At the r²SCAN+rVV10 level, Cl substituting for Si (site 1 of 3) in open-framework Si (Si24) (Cmcm) (1 in 60) shows a substitution energy E_sub of 1.89 eV.

According to SG4, Au substituting for Pd (site 3 of 4) in Pd20Te7 (R-3) (1 in 20) has a DOS within ~0.4 eV of EF of 0.452 states/eV per atom.